First-principles data

LiScPdSn (F4̄3m, #216) by PBEsol (remark: doubtful) => effective mass of electrons 1.13 m0
CaBiBS4 (P-1) by optB88-vdW => theoretical largest Eg near the Fermi energy 1.743 eV, theoretical occupied-unoccupied gap 1.743 eV
La₄Pt (I4/m, #87) by r2SCAN (remark: doubtful: the average over energy may be far from the value at the Fermi level itself, and can even change the other way) => DOS near EF (about ±0.4 eV) 1.240 states/eV per atom
wurtzite-stannite Ag₂HgSnSe₄, vanadium dopant on a Sn site, 1 out of 4 by WC (remark: doubtful: it includes the strain energy of another functional's geometry) => substitution energy E_sub -0.19 eV
CaSn₂O₃ (Pnma, #62), isolated sheet, layer count 2 by HISS => theoretical minimum direct band gap 2.744 eV
TiSn₂(010) (Fddd, #70), 4.8 Å thick layer by HSE06 => theoretical electronic band gap 0.00 eV
Ba2CdAsBi (Cmc21), (100) surface, 7.1 Å film by PBEsol => EA 3.27 eV
ordered Hf₀.₄Zr₀.₆S₁.₄Se₀.₆, Sn dopant on a Hf site (SnHf) (next to 2 S and 4 Se) in a sheet, 1 out of 4 by r2SCAN => EA 5.54 eV